Simulation summary

## alpha-quartz silicon(IV) oxide (P3$_{2}$21), $\mathrm{S_{O}}$-$\mathrm{C_{O}}$ complex, charge 0, atom: S with 1 C at 1.78 Å and 2 Si at 2.16 to 2.23 Å, part of the defect
r2SCAN ΔSCF results
remark: such values missed their lab check, which had only other elements
S 2p core-level binding energy shift relative to substitutional S on the O site in charge state 0: 1.65 eV
initial-state contribution to the S 2p core-level shift relative to substitutional S on the O site in charge state 0: 1.92 eV
final-state component of the S 2p CLS (vs. S_O with q = 0): -0.27 eV

## monoclinic gallium sesquioxide, $\mathrm{S_{O}}$, charge +2, on the O site with 3 Ga at 1.84 to 1.94 Å, atom: S with 1 O at 1.69 Å and 3 Ga at 2.25 to 2.68 Å, part of the defect
r2SCAN ΔSCF results
remark: such values missed their lab check, which had only other elements
S 2p core-level binding energy shift relative to substitutional S on the O site in charge state 0: 2.99 eV
initial-state contribution to the S 2p core-level shift relative to substitutional S on the O site in charge state 0: 2.90 eV
final-state component of the S 2p CLS (vs. S_O with q = 0): 0.09 eV

## diamond cubic Si (Fd-3m), B on Si's site next to S on Si's site, charge +1, atom: S with 3 Si at 2.33 Å and 1 B at 3.00 Å, part of the defect
PBEsol ΔSCF on r2SCAN geometries results
remark: such values missed their lab check, which had only other elements; one k-point can split like atoms by about 0.3 eV; less sure, as charge may have moved towards the hole
S 2p core-level binding energy shift relative to substitutional S on the Si site in charge state 0: 0.53 eV

## h-BN on monolayer MoS2, S atom (bonded to 3 Mo at 2.39 Å; 1.5 Å into the monolayer MoS2 from the interface) in a stack
r2SCAN ΔSCF on HSE06+D3(BJ) geometries results
remark: atoms' shifts narrowly missed their lab check; one small model of the interface
core-level S 2p binding-energy shift (relative to the mean line inside the monolayer MoS2): 0.00 eV